Computed values

Ga1 P1 S3 Se1 in P1, triclinic, F on the S site, Wyckoff position 1a (0.59, 0.66, 0.74)
functional: r2SCAN with HSE06 band edges
number of singly occupied orbitals in the +1 charge state: 0.00
number of singly occupied orbitals in the 0 charge state: 1
number of singly occupied orbitals in the -1 charge state: 0.00

Co1 S3 Sb1 in Pnma, orthorhombic, Ni on the Sb site
functional: r2SCAN with HSE06 band edges
number of singly occupied orbitals in the 0 charge state: 1
number of singly occupied orbitals in the -1 charge state: 2
number of singly occupied orbitals in the -2 charge state: 1

B6 Ba6 O18 Sr1 Zr1 in R-3, rhombohedral, Be on the B site
functional: r2SCAN with HSE06 band edges
number of singly occupied orbitals in the +1 charge state: 0.00
number of singly occupied orbitals in the 0 charge state: 1
number of singly occupied orbitals in the -1 charge state: 0.00

changchengite (BiIrS), N on the S site
functional: r2SCAN with HSE06 band edges
number of singly occupied orbitals in the +1 charge state: 0.00
number of singly occupied orbitals in the 0 charge state: 1
number of singly occupied orbitals in the -1 charge state: 0.00

wolframite-type ScNbO4 in P2/c, interstitial H
functional: r2SCAN with HSE06 band edges
remark: further charges may be stable
number of singly occupied orbitals in the +1 charge state: 0.00
number of singly occupied orbitals in the 0 charge state: 1

orthorhombic zinc silicon nitride, native N interstitial
functional: r2SCAN with HSE06 band edges
number of singly occupied orbitals in the +2 charge state: 1
number of singly occupied orbitals in the +1 charge state: 2
number of singly occupied orbitals in the 0 charge state: 1
number of singly occupied orbitals in the -1 charge state: 0.00

alpha-beryllium diiodide in Ibam, orthorhombic, Te on the I site
functional: r2SCAN+rVV10 with HSE06 band edges
number of singly occupied orbitals in the +1 charge state: 0.00
number of singly occupied orbitals in the 0 charge state: 1
number of singly occupied orbitals in the -1 charge state: 0.00

chalcopyrite magnesium silicon arsenide in I-42d, tetragonal, C on the As site
functional: r2SCAN with HSE06 band edges
remark: further charges may be stable
number of singly occupied orbitals in the 0 charge state: 1
number of singly occupied orbitals in the -1 charge state: 0.00

Pd1 S6 Ta2 in C2/m, monoclinic, native Ta interstitial
functional: r2SCAN+rVV10 with HSE06 band edges
remark: further charges may be stable
number of singly occupied orbitals in the +4 charge state: 1
number of singly occupied orbitals in the +2 charge state: 1

Ag1 Bi3 O10 P2 in P1, triclinic, native Ag interstitial
functional: r2SCAN with HSE06 band edges
number of singly occupied orbitals in the +1 charge state: 0.00
number of singly occupied orbitals in the 0 charge state: 1
number of singly occupied orbitals in the -1 charge state: 0.00

Zn2OS in I-42d, interstitial O
functional: r2SCAN with HSE06 band edges
number of singly occupied orbitals in the +1 charge state: 1
number of singly occupied orbitals in the 0 charge state: 0.00

Cd1 S1 Se4 Zn4 in Imm2, orthorhombic, Co on the Zn site, Wyckoff 4d, x = 0, y = 0.4, z = 0.02
functional: r2SCAN with HSE06 band edges
number of singly occupied orbitals in the +1 charge state: 4
number of singly occupied orbitals in the 0 charge state: 3

Al4 Ba1 O7 in Pnma, orthorhombic, K on the Ba site
functional: r2SCAN with HSE06 band edges
remark: further charges may be stable
number of singly occupied orbitals in the 0 charge state: 1
number of singly occupied orbitals in the -1 charge state: 0.00

Bi6TeO12 in R-3, Fe on Te's site
functional: r2SCAN+rVV10 with HSE06 band edges
remark: further charges may be stable
number of singly occupied orbitals in the -5 charge state: 5

Mg1 S4 Zn3 in I-42m, tetragonal, Zn vacancy defect, Wyckoff 4d, x = 0, y = 0.5, z = 0.25
functional: r2SCAN with HSE06 band edges
number of singly occupied orbitals in the +2 charge state: 0.00
number of singly occupied orbitals in the 0 charge state: 0.00
number of singly occupied orbitals in the -1 charge state: 1
number of singly occupied orbitals in the -2 charge state: 0.00

La6 Mo1 O12 in R-3, rhombohedral, Zr on the La site
functional: r2SCAN with HSE06 band edges
remark: further charges may be stable
number of singly occupied orbitals in the +1 charge state: 0.00
number of singly occupied orbitals in the 0 charge state: 1

strontium thioindate (SrIn2S4) in Fddd, orthorhombic, Sn on the In site, Wyckoff site 32h, x = 0.12, y = 0.25, z = 0.49
functional: r2SCAN+rVV10 with HSE06 band edges
number of singly occupied orbitals in the +1 charge state: 0.00
number of singly occupied orbitals in the 0 charge state: 1
number of singly occupied orbitals in the -1 charge state: 0.00

ZnAu2F8 in P21/c, interstitial F
functional: r2SCAN with HSE06 band edges
number of singly occupied orbitals in the +1 charge state: 0.00
number of singly occupied orbitals in the 0 charge state: 1
number of singly occupied orbitals in the -1 charge state: 0.00

tetragonal yttrium orthoniobate in I4_1/a, tetragonal, Nb vacancy defect
functional: r2SCAN with HSE06 band edges
number of singly occupied orbitals in the -3 charge state: 0.00
number of singly occupied orbitals in the -5 charge state: 0.00

Ga2SiS in I-42d, Si on S's site
functional: r2SCAN with HSE06 band edges
number of singly occupied orbitals in the 0 charge state: 0.00
number of singly occupied orbitals in the -1 charge state: 1
number of singly occupied orbitals in the -2 charge state: 0.00

2H-WTe2 in P63/mmc, N on Te's site
functional: r2SCAN+rVV10 with HSE06 band edges
number of singly occupied orbitals in the 0 charge state: 1
number of singly occupied orbitals in the -1 charge state: 0.00

Al1 Cu2 In1 Se4 in I-42m, tetragonal, Co on the Cu site
functional: r2SCAN with HSE06 band edges
remark: further charges may be stable
number of singly occupied orbitals in the +1 charge state: 3
number of singly occupied orbitals in the 0 charge state: 2

LaPS4 in I41/acd, Eu on La's site, site 8b at 0 0.25 0.12
functional: r2SCAN+rVV10 with HSE06 band edges
number of singly occupied orbitals in the 0 charge state: 6
number of singly occupied orbitals in the -1 charge state: 7

trigonal potassium germanium fluoride, native F interstitial
functional: r2SCAN with HSE06 band edges
number of singly occupied orbitals in the +1 charge state: 0.00
number of singly occupied orbitals in the 0 charge state: 1
number of singly occupied orbitals in the -1 charge state: 0.00